{"compound": "IrCuSn4", "space_group": "P4/mmm", "method": "PBEsol", "lowest Γ-point phonon frequency excluding acoustic modes (imaginary reported as negative) [cm-1]": 71.83, "phonon resistivity ρ_ph perpendicular to c at T = 300 K [micro-ohm cm]": 19.19, "c-axis electron-phonon resistivity at 300 K [micro-ohm cm]": 13.82, "e-ph coupling constant": 0.371, "electronic mean free path at T = 300 K [nm]": 10.12}